Calculated properties

compound, symmetry, case, theory, remark, ΔE relative to P6̄m2 [meV atom⁻¹]
tetragonal BiAuSr, "I4₁md, #109", -, HISS+SOC, doubtful: it includes the strain energy of another functional's geometry, 43.95
rhombohedral ordered Mg₀.₅Cd₀.₅Se, "R3̄m, #166", -, PET-OMAD-S (machine-learned potential), -, -20.94
tetragonal AgSrAs, "I4₁md, #109", -, DFT (LDA), doubtful: it includes the strain energy of another functional's geometry, 20.91
RbKHgSb, F-43m, -, LAK, doubtful: it includes the strain energy of another functional's geometry, 19.56
ZrTe, P63mc, -, hybrid DFT (HSE06), -, 619.7
hexagonal ordered Hf₀.₅Zr₀.₅N, "P6̄m2, #187", initial structure: P3m1, PET-MAD-S 1.6 (machine-learned potential), -, 0.00
rhombohedral MoMn₂N, "R3m, #160", -, DFT (LDA), doubtful: it includes the strain energy of another functional's geometry, 46.45